At the rev-vdW-DF2//r²SCAN+rVV10 level, the reaction CoCp2 → C10H9Co* + H* (by C-H scission; CoCp2 = bis(cyclopentadienyl)cobalt) at a full inhibitor layer of (dimethylamino)trimethylsilane (bound by SiMe3(NMe2) → SiC5H14N* + ½ H2; 1.9 per nm²) on Ru (0001), bare (cell footprint 1.57 nm²) (remark: not checked against measurements; the inhibitors move aside, over an unknown barrier) shows a reaction energy before product desorption, relative to the separated reactants of -0.79 eV. At the transition-state theory on r²SCAN+rVV10 level, the reaction [C3H8N]* + HfCl4 → Cl* + [C3H8N]HfCl3* at a full inhibitor layer of trimethylamine (bound by NMe3 → C3H8N* + ½ H2; 3.4 per nm²) on W (110), bare (1.48 nm² surface unit cell, gas-phase pressure of 10 Pa) (remark: not checked against measurements; includes a rearrangement of the surface; the top may be a constrained point on the way into the layer; with estimated vibrations) shows a log10 of the first-order pre-exponential factor for reaction of the adsorbed species in s⁻¹ at 250 °C of 11.3. At the r²SCAN+rVV10 level, the reaction SiMe2Cl2 → SiMe2Cl* + Cl* (SiMe2Cl2 = dichlorodimethylsilane) on bare Cu(111) (0.88 nm² cell) shows a net Bader charge of the reacting Cu atom at the TS of -0.08 e, a net Bader charge of the reacting Si atom at the TS of 2.63 e and a net Bader charge of the reacting Cl atom at the TS of -0.73 e. At the transition-state theory on HSE06-D3(BJ)//r²SCAN+rVV10 level, the reaction Ru(tmm)(CO)3 → Ru(tmm)(CO)2* + CO (Ru(tmm)(CO)3 = tricarbonyl(trimethylenemethane)ruthenium) at a full inhibitor layer of butanethiol (bound by BuSH + F* → C4H9S* + HF; 4.2 per nm²), less one molecule per cell, on a-HfO2 (F coverage: 6.7 nm⁻²) (1.19 nm² surface unit cell, gas-phase pressure of 10 Pa) (remark: not checked against measurements; one patch of a glass that a learned potential made; the slab has a lower form; with estimated vibrations) shows a lg(r_net / s⁻¹) per site, competing pathways excluded, T = 150 °C of -15.1, a lg(r_net / s⁻¹) per site, competing pathways excluded, T = 250 °C of -12.4 and a lg(r_net / s⁻¹) per site, competing pathways excluded, T = 350 °C of -10.5.